DFT results

Formula & Space group & System & experimental value & Method & Remark & Result \\
\hline
monoclinic silicon & C2/m & +3% biaxial strain parallel to (001) & unstrained Si (diamond structure, Fd-3m): band gap 1.11 eV & HSE06 & - & computed E$_{gap}$ 0.61 eV \\
orthorhombic stannic oxide & Pbca & (001) biaxial strain, ε$_∥$ = +1.5%, ε$_⊥$ = 0 & - & HSE06 & - & average nearest-neighbor distance 2.066 Å; min. O–1NN distance 2.059 Å \\
HgScAu2Si2 & P-6m2 & +4.5% biaxial strain in the (0001) plane & - & r²SCAN & - & unit-cell parameter a 4.418 Å; c lattice constant 6.860 Å; density 9.963 g cm⁻³; average nearest-neighbor distance 2.690 Å; min. Si–1NN distance 2.519 Å; longest Si bond length in the first coordination shell 2.845 Å \\
CaCuMnGe2 & I-4m2 & - & - & PBEsol & - & ΔH$_f$ -0.35 eV per atom \\
trigonal BaLaPd$_2$Sb$_2$ & P-3m1 & - & - & PET-OMat-S (machine-learned potential) & - & lowest zone-center optical phonon frequency (negative if imaginary) 48.27 1/cm \\
TiSn2 & I4/mmm & - & - & r2SCAN+rVV10+SOC & - & DOS within ~0.2 eV of E$_F$ 0.991 states/eV per atom; Fermi velocity averaged over the Fermi surface 4.231 10⁵ m/s \\
tetragonal Y$_2$ZnIn & P4/mmm & uniaxial strain ∥ [001]: +2.4% & - & vdW-DF-cx & without LO-TO splitting & highest-frequency Γ mode without LO–TO splitting 152 1/cm \\
orthorhombic Al$_3$PAs$_2$ & Imm2 & - & - & PBEsol & - & computed minimum direct band gap 1.470 eV \\
triclinic CdAl$_2$SeTe$_3$ & P1 & - & - & r²SCAN & - & unit-cell parameter a 6.130 Å; unit cell dimension b 6.178 Å; c lattice constant 7.188 Å; density 4.756 g cm⁻³; average nearest-neighbor distance 2.549 Å; mean bond length at the Al site for 4-fold coordination 2.578 Å \\
tetragonal BaAu$_2$B$_2$ & I4/mmm & - & - & PBEsol & - & lowest zone-center optical phonon frequency (negative if imaginary) 48.66 1/cm \\
tetragonal ordered CaS$_{0.75}$Se$_{0.25}$ & P4/mmm & - & - & r²SCAN & without LO-TO splitting & highest-frequency Γ mode without LO–TO splitting 286 1/cm \\
tetragonal CoPd$_3$ & P4/mmm & +2% biaxial strain parallel to (001) & - & MEAM (force field) & without LO-TO splitting & highest-frequency Γ mode without LO–TO splitting 301 1/cm \\
LaYPt2 & Amm2 & - & - & WC & - & DOS within ~0.2 eV of E$_F$ 0.673 states/eV per atom; Fermi velocity averaged over the Fermi surface 4.792 10⁵ m/s \\
orthorhombic Cs$_2$CdTe$_2$ & Ibam & in the unit cell of Fr$_2$CdTe$_2$ & - & TPSSh & - & computed minimum direct band gap 2.731 eV \\
Hf2TiS5Se & Cm & +4.5% uniaxial strain along [100], other dimensions held & - & LDA & - & computed minimum direct band gap 0.367 eV \\
tetragonal ScZrAu$_6$ & P4/mmm & - & - & optB88-vdW & - & DOS within ~0.2 eV of E$_F$ 0.930 states/eV per atom \\